| Formula | Space group | System | Functional | Remark | Result |
|---|---|---|---|---|---|
| hexagonal InN | P63mc, No. 186 | deformation-type intrinsic stacking fault (I2) on (0001), with a periodicity of 52 Å | HSE06 on r2SCAN geometries | - | computed band gap narrowing 0.078 eV; valence band edge relative to the perfect crystal's 0.046 eV; conduction band edge relative to the perfect crystal's -0.032 eV; computed band gap without the fault 0.679 eV |
| cubic CdSe | F-43m, No. 216 | shifted (110) APB, rigidly shifted along the boundary plane from the ideal structure, periodicity 30 Å | r2SCAN | not checked against measurements; a shift away from the gap comes only from the repetition | computed band gap narrowing 0.039 eV; valence band edge relative to the perfect crystal's 0.101 eV; conduction band edge relative to the perfect crystal's 0.062 eV |
| hexagonal AlN | P63mc, No. 186 | intrinsic I_1 fault on the (0001) plane, 2% biaxial compressive strain in the plane, periodic repeat of 48 Å | TASK on r2SCAN geometries | not checked against measurements | computed band gap narrowing 0.433 eV; valence band edge relative to the perfect crystal's 0.071 eV; conduction band edge relative to the perfect crystal's -0.362 eV |
| cubic InP | F-43m, No. 216 | ISF lying in the (111) plane, normal strain of +3% across the plane (positive = tensile), σ_⊥ held at the resulting value and its work included, one per 49 Å in a periodic cell | HSE06 on r2SCAN geometries | not checked against measurements; a shift away from the gap comes only from the repetition | computed band gap narrowing -0.002 eV; valence band edge relative to the perfect crystal's 0.008 eV; conduction band edge relative to the perfect crystal's 0.010 eV |
| cubic CdS | F-43m, No. 216 | (111) ESF, with a periodicity of 54 Å | TASK on r2SCAN geometries | not checked against measurements; a shift away from the gap comes only from the repetition | computed band gap narrowing 0.000 eV; valence band edge relative to the perfect crystal's 0.010 eV; conduction band edge relative to the perfect crystal's 0.010 eV |